r²SCAN+rVV10 gives ilmenite-type SrHfO3 (stress-free, space group R-3) (remark: not checked against measurements; the ilmenite-type cell's phonons weren't tested) a mean Sr–X distance (X = bonded atom) of 2.507 angstrom, an effective coordination number of Sr of 5.8, a mean Hf–X distance (X = bonded atom) of 2.092 angstrom and an effective coordination number of Hf of 5.9.
r²SCAN+rVV10 gives perovskite SrTiO3 with 1 Ti substituting for Sr and 1 Sr vacancy per 4 formula units (lowest-energy config. found, stress σ = 0, s.g. P1) (remark: not checked against measurements) a mean Sr–X distance (X = bonded atom) of 2.629 angstrom, a d_min of Sr bonds of 2.448 angstrom, an effective coordination number of Sr of 9.2, a maximum displacement d_max of Sr from its ideal site of 0.36 angstrom, a mean Ti–X distance (X = bonded atom) of 1.894 angstrom and a d_min of Ti bonds of 1.745 angstrom.
r²SCAN+rVV10 predicts that Ruddlesden-Popper Sr2TiO4 with 2 Al for Ti and 1 O vacancy in 4 formula units (lowest arrangement found, stress-free, space group Cmmm) (remark: not checked against measurements) has a mean Sr–X distance (X = bonded atom) of 2.631 angstrom, a d_min of Sr bonds of 2.436 angstrom, an effective coordination number of Sr of 8, a maximum displacement d_max of Sr from its ideal site of 0.10 angstrom, a mean Al–X distance (X = bonded atom) of 1.860 angstrom and a d_min of Al bonds of 1.759 angstrom.
r²SCAN+rVV10 gives perovskite SrTiO3 ((110) film at -0.5% biaxial strain, space group Cm) (remark: not checked against measurements; its symmetry isn't settled) a mean Sr–X distance (X = bonded atom) of 2.735 angstrom, a d_min of Sr bonds of 2.599 angstrom, an effective coordination number of Sr of 11.6, a maximum displacement d_max of Sr from its ideal site of 0.02 angstrom, a mean Ti–X distance (X = bonded atom) of 1.947 angstrom and a d_min of Ti bonds of 1.928 angstrom.
r²SCAN+rVV10 predicts that a (111)-oriented SrTiO3/SrSnO3 perovskite superlattice (2/2 cation-layer stacking, stress-free Pc structure) (remark: not checked against measurements) has a mean Sr–X distance (X = bonded atom) of 2.719 angstrom, a d_min of Sr bonds of 2.514 angstrom, an effective coordination number of Sr of 10.0, a maximum displacement d_max of Sr from its ideal site of 0.14 angstrom, a mean Ti–X distance (X = bonded atom) of 1.965 angstrom and a d_min of Ti bonds of 1.943 angstrom.
r²SCAN+rVV10 gives Ruddlesden-Popper-type Sr2TiO4 (space group I4/mmm, zero stress) (remark: not checked against measurements) a mean Sr–X distance (X = bonded atom) of 2.661 angstrom, a d_min of Sr bonds of 2.466 angstrom, an effective coordination number of Sr of 8.7, a maximum displacement d_max of Sr from its ideal site of 0.04 angstrom, a mean Ti–X distance (X = bonded atom) of 1.952 angstrom and a d_min of Ti bonds of 1.938 angstrom.